compound	space group	theory	result
orthorhombic PuNiIr	#74	r2SCAN	average QTAIM charge of Pu 1.21 e; average QTAIM charge of Ni -0.20 e; average QTAIM charge of Ir -1.01 e
orthorhombic CsHfON	#29	HSE06	calculated Eg 4.34 eV